First-principles data

Calculations on CsCd$_{4}$Bi$_{3}$ (space group P4/mmm) (ε = +2.4% along [110], all other strain components zero) with HSE yield an average DOS within approximately ±0.2 eV of the Fermi level of 0.076 states/eV per atom.

With r²SCAN, we obtain for Zr3AlTe (space group Cmcm) an average DOS within approximately ±0.2 eV of the Fermi level of 0.746 states/eV per atom, an arithmetic mean of the Voigt and Reuss shear moduli of 31.05 GPa, a Young's modulus (Voigt–Reuss–Hill average) of 82.56 GPa, a ν$_{H}$ of 0.329, a longitudinal sound velocity v$_{l}$ (polycrystalline) of 4.585 km s⁻¹ and a speed of sound (shear waves, polycrystal) of 2.313 km s⁻¹.

Calculations on Sc$_{3}$AuGa$_{3}$Ge$_{2}$ (space group P-62m) (fixed Sc$_{3}$NiGa$_{3}$Ge$_{2}$ cell) with HSE12s yield an average DOS within approximately ±0.2 eV of the Fermi level of 0.425 states/eV per atom.

Calculations on Sc$_{2}$FeAl$_{4}$Sn$_{2}$ (space group I4/mmm) with PBEsol+SOC yield an average DOS within approximately ±0.2 eV of the Fermi level of 0.335 states/eV per atom.